Calculated properties

alpha-GeSe (Pnma), sulfur substituting for selenium, under the most favourable growth conditions for the dopant, Δμ_S = -0.6 eV and Δμ_Se = -0.45 eV relative to the elemental phases | r2SCAN+rVV10 with HSE06 band edges (remark: the defect may not keep this charge in a larger cell; not checked against measurements) | formation energy with Fermi level at valence band top (charge -2) 3.63 eV
Si, yttrium substitutional, under the most favourable growth conditions for the dopant, Δμ_Y = -1.94 eV and Δμ_Si = 0 eV relative to the elemental phases | r2SCAN with HSE06 band edges (remark: not converged with the cell's size; not checked against measurements) | formation energy with Fermi level at valence band top (charge +1) 3.90 eV | formation energy with Fermi level at valence band top (charge 0) 4.34 eV | formation energy with Fermi level at valence band top (charge -1) 5.01 eV | formation energy with Fermi level in mid gap 4.34 eV